Simulation summary

* zinc-blende SnGe(211) surface: r2SCAN+rVV10 surface energy γ 1.02 J m-2
* Ba7Sr8CrO16 [C2/m], (111) surface: r²SCAN surface energy γ 0.49 J m-2
* Pt9Ga3B4 [P-62c]: r²SCAN shear modulus 60 GPa, elastic modulus 164 GPa
* CdAlSbTe [Pmn2<sub>1</sub>], zinc atom occupying a cadmium lattice site: the study of a defect (r2SCAN+rVV10, against HSE06's band edges) E<sub>form</sub> (mid-gap Fermi level, growth conditions favoring the defect) 0.08 eV
* half-Heusler ScPtSb [F-43m], (110) surface: r²SCAN work function 3.91 eV
* Zr<sub>5</sub>Sn<sub>3</sub> [P6<sub>3</sub>/mcm]: r²SCAN mass density 7.40 g/cm³, energy relative to competing phases -29 meV/atom, cohesive energy per atom 5.41 eV atom⁻¹, total DOS at the Fermi energy 0.49 per eV per atom
* Sn<sub>3</sub>WO<sub>6</sub> [C2/c]: HSE n-type Fermi surface complexity factor N<sub>v</sub>*K* from HSE06 1.5, HSE06 conduction-band effective mass in the light-mass direction 1.09 m_0, maximum eigenvalue of the electron effective mass tensor at the HSE06 level 1.50 m_0, smallest HSE06 direct gap between the first and second conduction bands near the band edge 0.02 eV, assured electron complexity factor (HSE06) 1.5, assured m*<sub>DOS</sub>,e (HSE06) 1.63 m_0
* chalcopyrite AgGaSe<sub>2</sub> [I-42d]: the study of doping limits (r2SCAN, against HSE06's band edges) depth of the n-type pinning level below the bottom of the conduction band 0.263 eV, p-type pinning level E<sub>pin</sub> − E<sub>VBM</sub> -0.25 eV
* VW2B4 [Immm]: r²SCAN maximum local magnetic moment 0.46 μB, μ_0M_s 0.00 T, spin polarization ratio at the Fermi energy (absolute value) 0.00 %, ferromagnetic stabilization energy relative to the lowest competing magnetic order -9 meV per magnetic atom
* HfTaN<sub>2</sub> [Pbcm]: OFR2 formation enthalpy -1.53 eV atom⁻¹
* AlNbCl<sub>8</sub> [Cmcm]: r2SCAN+rVV10 mean atomic volume 26.6 Å³ per atom
* Y2Ni [C2/m]: r²SCAN mass density 5.34 g/cm³, energy relative to competing phases 6 meV/atom, cohesive energy per atom 4.55 eV atom⁻¹, total DOS at the Fermi energy 0.85 per eV per atom
* Ga<sub>5</sub>As<sub>3</sub>Te<sub>3</sub>(010) surface [Pmm2]: learned potential, on a structure that it relaxed and DFT didn't S adsorption energy from a machine-learned potential (geometry optimized with that potential, not DFT) -0.81 eV
* La<sub>2</sub>Mn<sub>3</sub>CuGe<sub>4</sub> [P-4m2]: r²SCAN (remark: the magnetic order is undecided) maximum local magnetic moment 3.74 μB, μ_0M_s 0.00 T, spin polarization ratio at the Fermi energy (absolute value) 0.00 %, ferromagnetic stabilization energy relative to the lowest competing magnetic order -34 meV per magnetic atom
* Ag2ZnSiTe4 [I-42m], (001) surface: r2SCAN+rVV10 ionization potential (semilocal DFT) 4.48 eV, semi-local DFT electron affinity (EA) 3.86 eV
* YNbRu<sub>2</sub> [P4/mmm]: r²SCAN minimum anti-site pair energy 0.98 eV